Computed values

Formula & System & Method & Remark & Quadrupole coupling C_Q of ¹⁷O [MHz] & Field-gradient asymmetry η \\
\hline
amorphous InGaZnO4 & O atom (bonded to 1 In, 2 Ga and 1 Zn; 3.23 Å from the defect) at an O vacancy holding one H (charge +1; as H on metal; the missing O was bonded to 1 In, 1 Ga and 2 Zn; nearest metals Ga at 2.0 Å, Zn at 2.2 Å, Zn at 2.4 Å, In at 3.0 Å and Ga at 3.1 Å) & r2SCAN meta-GGA & such values missed their lab check; a learned potential made the glass & -2.60 & 0.33 \\